Q: What does DFT-r2SCAN give for WC-type hafnium monosulfide (P-6m2)?
A: The equilibrium crystal shape (ECS) elongation is 1, the Wulff shape flatness is 1.07, the fraction of the Wulff shape covered by the predominant {hkl} family is 34 %, the mean surface energy of the equilibrium morphology is 1.764 J/m², the formation energy of a 5 nm nanoparticle is -1.453 eV atom⁻¹ and the degree of sphericity of the equilibrium crystal habit is 0.96.

Task: estimate the DFT-r2SCAN result for B<sub>6</sub>Hf<sub>3</sub>Nb<sub>2</sub> (Cmmm).
Answer: shear modulus of elasticity 202 GPa and elastic modulus 472 GPa

Q: What does DFT-HSE06 give for germanous oxide (P2<sub>1</sub>2<sub>1</sub>2<sub>1</sub>)?
A: The calculated smallest direct band-gap energy E<sub>g</sub>,dir is 1.70 eV and the calculated SOC-corrected band gap is 1.67 eV.

Q: What does DFT-r2SCAN give for LaNi<sub>2</sub>Si (R-3m)?
A: The formation energy from the elements is -0.66 eV atom⁻¹.

Q: What does the study of doping limits (r²SCAN+rVV10, against HSE06's band edges) give for Ba<sub>4</sub>InO<sub>8</sub>Sb (Cmmm)?
A: The E<sub>C</sub> − E<sub>F</sub> at the n-type doping limit is 0.50 eV and the p-type dopability limit above the valence band edge is 0.68 eV.

Q: What does DFT-r2SCAN give for Mo<sub>4</sub>Ti (I4/m)?
A: The atomic volume is 15.6 Å^3/atom.

Q: What does DFT-r2SCAN give for LaSm3 (P63/mmc)?
A: The atomic volume is 35.9 Å^3/atom.

Q: What does r²SCAN+U give for Cr<sub>2</sub>F<sub>2</sub>Li<sub>3</sub>O<sub>8</sub>P<sub>2</sub> (P-1)?
A: The magnetization M is 0.41 μB/atom.

Q: What does DFT-r2SCAN give for Zr2CN (R-3m)?
A: The equilibrium crystal shape (ECS) elongation is 1, the Wulff shape flatness is 1, the fraction of the Wulff shape covered by the predominant {hkl} family is 100 %, the mean surface energy of the equilibrium morphology is 1.597 J/m², the formation energy of a 5 nm nanoparticle is -1.339 eV atom⁻¹ and the degree of sphericity of the equilibrium crystal habit is 0.81.

Q: What does the study of adsorption in BEEF-vdW (on RPBE's structures) give for a (123)-oriented surface of NbRh<sub>6</sub>Ti<sub>5</sub> (Immm)?
A: The Bayesian error estimate for the OH adsorption energy (BEEF-vdW) is 0.21 eV, the BEEF-vdW ensemble uncertainty in the Cl adsorption energy is 0.15 eV and the BEEF-vdW ensemble uncertainty in the adsorption energy difference between Cl and OH is 0.13 eV.

Task: estimate the r²SCAN+rVV10 result for a (110)-oriented surface of AgGaSe<sub>4</sub>Sn (I-4).
Answer: surface energy γ 0.63 J/m²

Q: What does RPBE give for a (10-10)-oriented surface of CIn<sub>2</sub>NTi<sub>4</sub> (P-3m1) (slab: large)?
A: The RPBE adsorption energy of H is -0.43 eV.

Task: estimate the DFT-r2SCAN result for the dilute limit of Se doping in C<sub>3</sub>Ta<sub>2</sub>Ti (Immm).
Answer: E<sub>sol</sub>(Se) 2.34 eV, Se solution enthalpy at saturation 3.71 eV and Se-induced volume change per dopant atom 13.9 Å3

Q: What does r²SCAN+rVV10 give for AgCdGaTe<sub>3</sub> (Cc)?
A: The atomic volume is 31.6 Å^3/atom.

Task: estimate the DFT-r2SCAN result for Sc8ZrN6 (C2/m).
Answer: atomic volume 14.1 Å^3/atom

Q: What does DFT-r2SCAN give for LiTi2N3 (Immm)?
A: The atomic volume is 9.3 Å^3/atom.